DFT results

r²SCAN run on AgAu5Sb6 (C2/m, no. 12) finished: mean Bader charge on silver atoms = -0.08 e, mean Bader charge on gold atoms = -0.57 e, mean Bader charge on antimony atoms = 0.49 e